Computed values

RPBE//r2SCAN+rVV10 predicts that the reaction Ga* + pyridine(g) → Ga(py)* (py = pyridine) at a top Ga atom (originally bonded to 5 F) on fivefold site of GaF3(01-12) (2.01 nm² surface cell) (remark: not checked against measurements) has a reaction energy of the ligand's uptake of -1.03 eV.

HSE06-D3(BJ)//r2SCAN+rVV10 gives the reaction Sc(CF3COO)* + F* + CF3COOH(g) → Sc(CF3COO)2* + HF(g) at a top Sc atom (originally bonded to 5 F) on fivefold site of ScF3(100) (1.62 nm² surface cell) (remark: not checked against measurements; a state may be metastable; includes a rearrangement of the surface) a reaction energy of the ligand's uptake of -0.04 eV.

rev-vdW-DF2//r2SCAN+rVV10 predicts that the reaction YI2* + F* + SiI4(g) → YI3* + SiFI3(g) at a top Y atom (originally bonded to 3 O and 3 F) on fluorinated bixbyite Y2O3(111), with 3.1 F per nm² (1.94 nm² cell) (remark: not checked against measurements; a state may be metastable) has a reaction energy of the ligand's uptake of -0.07 eV.

HSE06-D3(BJ)//r2SCAN+rVV10 predicts that the reaction GaCl3* + N2H4(g) → GaCl3(N2H4)* at a top Ga atom (originally bonded to 3 O) on clean β-Ga2O3(010) (1.37 nm² surface cell) (remark: not checked against measurements; a state may be metastable; the surface is metastable, as it has a lower form) has a reaction energy of the ligand's uptake of -1.57 eV.

rev-vdW-DF2//r2SCAN+rVV10 predicts that the reaction Ga* + F* + HNMe2(g) → Ga(NMe2)* + HF(g) at a top Ga atom (originally bonded to 3 N and 3 F) on GaN(0001) with F at three quarters of a monolayer relative to the top Ga layer (1.40 nm² surface cell) (remark: not checked against measurements; the polar slab has an unscreened field) has a reaction energy of the ligand's uptake of -0.09 eV.

ωB97M-V//r2SCAN+rVV10 predicts that the reaction Al* + F* + CF3COOH(g) → Al(CF3COO)* + HF(g) at the added Al atom (originally bonded to 5 F) on α-AlF3(01-12) with one added AlF3 unit (1.92 nm² cell) (remark: not checked against measurements; a state may be metastable) has a reaction energy of the ligand's uptake of -0.23 eV.

ωB97M-V//r2SCAN+rVV10 gives the reaction Mn* + CNCH3(g) → Mn(CNCH3)* at a top Mn atom (originally bonded to 5 Cl) on MnCl2(10-14) surface (1.58 nm² surface cell) (remark: not checked against measurements) a reaction energy of the ligand's uptake of -0.86 eV.

rev-vdW-DF2//r2SCAN+rVV10 predicts that the reaction Al(NMe2)2* + F* + Ga(NMe2)3(g) → Al(NMe2)3* + GaF(NMe2)2(g) at a top Al atom (originally bonded to 3 F and 3 O) on fluorinated α-Al2O3(0001) with 10.2 F/nm² (rebuilt surface structure, A_cell = 1.37 nm²) (remark: not checked against measurements; a state may be metastable; the surface has many rebuilt forms, and lower ones may exist) has a reaction energy of the ligand's uptake of 0.89 eV.